DFT results

| Compound | Symmetry | Theory | Result |
|---|---|---|---|
| IrTa2Se6 | C2/m | r2SCAN+rVV10 | density of states at the Fermi level 0.17 per eV per atom |
| WZn2CaN4 | Pmn2_1 | r²SCAN | CBM effective mass 0.86 mₑ |
| Cu5Ni2La5 | C2/m | r²SCAN | volume per atom 22.3 Å³/atom |
| UY2O6 | Immm | r²SCAN | number of electrons in occupied 2p states per O atom 4.7; occupied O 2p band center relative to the valence band maximum -2.15 eV |
| ScCo4Ru | F-43m | r²SCAN | stiffness matrix element C11 241 GPa; stiffness matrix element C12 160 GPa; stiffness matrix element C44 100 GPa |
| LaMnAgGe2 | I-4m2 | r²SCAN | density of states at the Fermi level 0.38 per eV per atom |
| W2BiKO8 | C2/c | r²SCAN | mean Bader charge on potassium atoms 0.89 e; mean Bader charge on bismuth atoms 2.14 e; mean Bader charge on tungsten atoms 3.07 e; mean Bader charge on oxygen atoms -1.15 e |
| Pt4In | I4/m | r²SCAN | number of electrons in occupied 5d states per Pt atom 9.0; occupied Pt 5d band centre relative to EF -3.11 eV; number of electrons in occupied 5s states per In atom 1.1; occupied In 5s band centre relative to EF -7.13 eV; number of electrons in occupied 5p states per In atom 2.2; occupied In 5p band centre relative to EF -4.59 eV |
| CaSr3Te4 | Cmmm | r2SCAN+rVV10 | hole effective mass along the c axis 0.64 mₑ; hole effective mass along b 0.64 mₑ; hole effective mass along the a axis 0.65 mₑ |
| Zn5Pd4Ca2 | Fmmm | r²SCAN | perceptual lightness L* 83; colour parameter a* 2; CIELAB b* 11; chroma (C*ab) 12 |
| Mn2YSr3O8 | Amm2 | r2SCAN+U | product of resistivity and electron mean free path along the least favourable axis 971 ×10⁻¹⁶ Ω m²; current spin polarisation P 100 % |
| PuTl2CsI6 | P1 | r2SCAN+rVV10 | Pu-projected spin moment magnitude from a calculation with spin-orbit coupling 4.76 μ_B |
| Ag4Zr | I4/m | r²SCAN | mean Bader charge on zirconium atoms 1.59 e; mean Bader charge on silver atoms -0.40 e |
| ErMn2O5 | Pbam | r2SCAN+U | number of electrons in occupied 5d states per Er atom 1.1; occupied Er 5d band center relative to the valence band maximum -3.78 eV; number of electrons in occupied 3d states per Mn atom 4.8; occupied Mn 3d band center relative to the valence band maximum -3.90 eV; number of electrons in occupied 2p states per O atom 5.0; occupied O 2p band center relative to the valence band maximum -3.29 eV |
| CuBS2 | I-42d | r²SCAN | CBM effective mass 0.45 mₑ |
| Ac3MnGa2O9 | C2/m | r2SCAN+U | mean local plus induced spin moment per Mn atom 4 μ_B |
| AlGa3In | C2/m | r²SCAN | intensity reflection coefficient at 450 nm 85 %; intensity reflection coefficient at 550 nm 84 %; intensity reflection coefficient at 633 nm 84 %; intensity reflection coefficient at 650 nm 84 % |
| ScCo3As2 | C2/m | r²SCAN | mean Bader charge on scandium atoms 1.62 e; mean Bader charge on cobalt atoms -0.07 e; mean Bader charge on arsenic atoms -0.70 e |
| SnAu3Mg2Y3 | Amm2 | r²SCAN | stiffness matrix element C11 114 GPa; stiffness matrix element C12 69.9 GPa; stiffness matrix element C13 67.8 GPa; stiffness matrix element C22 122 GPa; stiffness matrix element C23 55.5 GPa; stiffness matrix element C33 126 GPa |
| ReNbSi | P-62m | r²SCAN | unscreened plasma energy of the conduction electrons 2.86 eV; minimum unscreened plasma energy over polarizations 2.14 eV; solar absorptance of an opaque sample 45 %; daylight transmission at 10 nm thickness 14 %; average interband contribution to Im(ε) in the 800–2500 nm range 31 |
| Ga3PdSc4 | Pmm2 | r²SCAN | mean Bader charge on scandium atoms 1.49 e; mean Bader charge on palladium atoms -1.82 e; mean Bader charge on gallium atoms -1.38 e |
| L12 YAl3 | Pm-3m | r²SCAN | Im ε_inter at ħω = 0.5 eV 3.4; Im ε_inter at ħω = 0.75 eV 6.5; Im ε_inter at ħω = 1 eV 12; Im ε_inter at ħω = 1.25 eV 15; Im ε_inter at ħω = 1.5 eV 16; Im ε_inter at ħω = 2 eV 34 |
| CuIrSc2 | P4/mmm | r²SCAN | Cu quadrupolar coupling constant CQ (absolute value) 0.848 MHz; highest ν_NQR(Cu) 0.424 MHz |
| NiCo2 | I4_1/amd | r²SCAN | dNN(Co–Co) 2.44 Å; dNN(Ni–Ni) 2.44 Å |